r2SCAN+rVV10 predicts that NdCsTe₂ in No. 166 has a density of 5.38 g/cm³ and an energy above competing phases of -101 meV/atom.

r2SCAN+rVV10 gives Th₂CSe in No. 166 a density of 10.18 g/cm³, an energy above competing phases of -120 meV/atom, a cohesive energy of 7.06 eV/atom and a states at Fermi level of 0.19 per eV per atom.

r2SCAN+rVV10 gives Ba2SrZrW2O5N4 in Cc a density of 7.45 g/cm³, an energy above competing phases of 84 meV/atom and a cohesive energy of 6.42 eV/atom.

DFT-r2SCAN predicts that La3RhO7 in Cmcm has a density of 6.64 g/cm³, an energy above competing phases of 23 meV/atom and a cohesive energy of 6.19 eV/atom.

DFT-r2SCAN predicts that ordered Zr₃Ge₀.₅Si₀.₅ in No. 81 has a density of 6.44 g/cm³, an energy above competing phases of 15 meV/atom, a cohesive energy of 5.93 eV/atom and a states at Fermi level of 1.01 per eV per atom.

DFT-r2SCAN predicts that Ti₄RaO₃N₃ in No. 139 has a density of 6.41 g/cm³, an energy above competing phases of 52 meV/atom, a cohesive energy of 6.41 eV/atom and a states at Fermi level of 0.35 per eV per atom.

DFT-r2SCAN gives ZnBe₂Ir₂ in No. 127 a density of 13.77 g/cm³, an energy above competing phases of 49 meV/atom, a cohesive energy of 5.14 eV/atom and a states at Fermi level of 0.24 per eV per atom.

r2SCAN+rVV10 gives ScMgCsSe₂S in No. 11 a density of 3.80 g/cm³, an energy above competing phases of 45 meV/atom and a cohesive energy of 4.31 eV/atom.

r2SCAN+rVV10 predicts that GdI₃ in No. 148 has a density of 5.20 g/cm³, an energy above competing phases of -183 meV/atom and a cohesive energy of 3.76 eV/atom. In experiments on GdI3 (R-3), the density is 5.2 g/cm³ (single crystal, Ce-doped).

DFT-r2SCAN predicts that MnB₄ in No. 58 has a density of 4.53 g/cm³, an energy above competing phases of -34 meV/atom, a cohesive energy of 5.83 eV/atom and a states at Fermi level of 0.05 per eV per atom. Measurements on MnB4 (C2/m) find a density of 4.45 g/cm³ (X-ray density).

r2SCAN+rVV10 gives Ti₆Sc₁₃RbS₃₂ in No. 10 a density of 2.66 g/cm³, an energy above competing phases of 43 meV/atom and a cohesive energy of 5.45 eV/atom.

DFT-PBEsol gives Hf₃NaN₄ in No. 166 a density of 10.49 g/cm³, an energy above competing phases of 20 meV/atom and a states at Fermi level of 0.15 per eV per atom.

DFT-r2SCAN predicts that CuPd₂As₆ in No. 29 has a density of 7.43 g/cm³, an energy above competing phases of 40 meV/atom, a cohesive energy of 3.45 eV/atom and a states at Fermi level of 0.25 per eV per atom.

DFT-r2SCAN predicts that Nb₁₂Cs₅O₃₂ in No. 12 has a density of 4.53 g/cm³, an energy above competing phases of 40 meV/atom, a cohesive energy of 6.31 eV/atom and a states at Fermi level of 0.10 per eV per atom.

DFT-r2SCAN gives Tl₃Os₄Zr₆ in No. 139 a density of 12.20 g/cm³, an energy above competing phases of 65 meV/atom, a cohesive energy of 5.98 eV/atom and a states at Fermi level of 0.44 per eV per atom.

r2SCAN+rVV10 gives YSi in No. 63 a density of 4.40 g/cm³, an energy above competing phases of 40 meV/atom, a cohesive energy of 5.46 eV/atom and a states at Fermi level of 0.45 per eV per atom. When YSi (Bf, Cmcm) is measured, the density is 4.5 g/cm³.

DFT-r2SCAN predicts that Hf₂₀SrSe₁₂ in No. 10 has a density of 10.54 g/cm³, an energy above competing phases of 45 meV/atom, a cohesive energy of 5.85 eV/atom and a states at Fermi level of 0.23 per eV per atom.

r2SCAN+rVV10 gives Ca₃BaTe₂Se₂ in No. 129 a density of 4.40 g/cm³ and a cohesive energy of 4.51 eV/atom.

DFT-r2SCAN gives BiSbO₂S in No. 12 a density of 6.25 g/cm³, an energy above competing phases of 41 meV/atom and a cohesive energy of 3.73 eV/atom.

DFT-r2SCAN predicts that ZnIr2S4 in Pnma has a density of 7.96 g/cm³, an energy above competing phases of 113 meV/atom and a cohesive energy of 4.46 eV/atom.

DFT-r2SCAN gives TiGaO₃F in No. 83 a density of 4.02 g/cm³ and a cohesive energy of 5.67 eV/atom.

DFT-r2SCAN predicts that Cu₂ZrScAs₃ in No. 160 has a density of 6.40 g/cm³, an energy above competing phases of 7 meV/atom, a cohesive energy of 4.59 eV/atom and a states at Fermi level of 0.15 per eV per atom.

DFT-r2SCAN gives InNaB₂N₂ in No. 194 a density of 2.97 g/cm³, an energy above competing phases of 47 meV/atom, a cohesive energy of 5.20 eV/atom and a states at Fermi level of 0.03 per eV per atom.

DFT-r2SCAN gives NiScB₄ in No. 55 a density of 4.66 g/cm³, an energy above competing phases of -29 meV/atom, a cohesive energy of 6.18 eV/atom and a states at Fermi level of 0.30 per eV per atom.